asymmetric 33.6° grain boundary (-2 -13 5)/(-3 -3 2) (Σ33) in fcc Rh by RPBE (remark: not checked against measurements) => grain boundary energy (γ$_{gb}$) 1.48 J/m2
SiCl$_2$CH$_2$CHCH$_2$ adsorbed on δ-Ni$_2$Si(100) (b < a < c setting) with Ni termination by RPBE//rev-vdW-DF2 (remark: the same calculation in rev-vdW-DF2 missed its lab check) => formation energy with CH$_4$(g), SiH$_4$(g), HCl(g) and H$_2$(g) as reference species 0.69 eV
gas-phase dissociative ionization e⁻ + CuCp(CO) → Cu(CO) + Cp⁺ + 2 e⁻ by PBE0-D3(BJ)//ωB97X-D3(BJ) (remark: not checked against measurements) => minimum energy thermochemically required for the reaction at 0 K 11.93 eV
amorphous InGaZnO$_4$ quenched at 270 K/ps, O atom (bonded to 2 In and 1 Ga at 1.82 to 2.21 Å), defect-free, melt-quenched sample 7 by r2SCAN with semicore states (remark: such values missed their lab check; a learned potential made the glass) => ¹⁷O quadrupole coupling C_Q (eQV_zz/h) 3.86 MHz